Within SOGGA, HfAlGe [Cmcm] (+1.5% biaxial strain in the (001) plane) is found to have a volume per atom of 18 A^3/atom.

W8Re [I4/mmm] was studied in HSE, where its volume per atom equals 16 A^3/atom.

Within DFT-LDA, TiSb3P [Pm] (+1% uniaxial strain parallel to [010]) is found to have a volume per atom of 23 A^3/atom.

Within PET-OMAD-S (machine-learned potential), ordered InP0.2As0.8 [R-3m] is found to have a volume per atom of 22 A^3/atom.

ordered In0.2Al0.4Ga0.4P0.6As0.4 [Cm] was studied in SevenNet-l3i5 (machine-learned potential), where its volume per atom equals 23 A^3/atom.

Within Stillinger-Weber (force field), HgZnSe2 [P63mc] is found to have a volume per atom of 25 A^3/atom.

Cr3Ge [P6_3/mmc] was studied in DFT-LDA, where its volume per atom equals 12 A^3/atom.

Within r²SCAN, BaMg2Ag3 [P4/mmm] is found to have a volume per atom of 22 A^3/atom.

TiNiAl [P63/mmc] was studied in r²SCAN, where its volume per atom equals 14 A^3/atom.

AgCuAuSn [Pmmm] was studied in PET-OMat-S (machine-learned potential), where its volume per atom equals 18 A^3/atom.

Pb3Se2Te [P31m] was studied in GGA-PBEsol, where its volume per atom equals 37 A^3/atom.

PdPtSe2O6 [P-1] was studied in r2SCAN+rVV10, where its volume per atom equals 15 A^3/atom.